First-principles data

When CdCoOS [P4/nmm] is calculated with WC, the DOS near EF (about ±0.2 eV) is 0.549 states/eV per atom, the spin polarization near the Fermi level is -22.94 % and the max. atomic spin moment ms is 0.601 μ_B.
We ran PET-OMat-S (machine-learned potential) on RuB [P63/mmc] and found that its enthalpy of formation is -0.10 eV/atom.
When SnWMoS₆ [No. 8] (uniaxial [010] strain of -1%) is calculated with rVV10, the atomic volume is 20.3 Å³ per atom.
When In4GaN3As2 [R3m] is calculated with HISS+SOC, the computed energy band gap is 0.00 eV.
When Pt₄AgTi₄Cu [No. 25] is calculated with BLYP (remark: doubtful: it includes the strain energy of another functional's geometry), the excess enthalpy over a mechanical mixture of Pmmm Pt₄AgCu₅ and Pmmm Pt₄AgTi₅ is -45.34 meV per atom.
We ran DFT-PBEsol on CuHg₃Al₈ [No. 221] and found that its atomic volume is 18.8 Å³ per atom.
We ran DFT-PBEsol on In₃AlP₃Bi [No. 8] (remark: without LO-TO splitting) and found that its highest Γ-point phonon frequency is 389 cm-1.
We ran rev-vdW-DF2 on full-Heusler ZrRu₂Sn (+1% (001) biaxial strain) and found that its atomic volume is 17.2 Å³ per atom.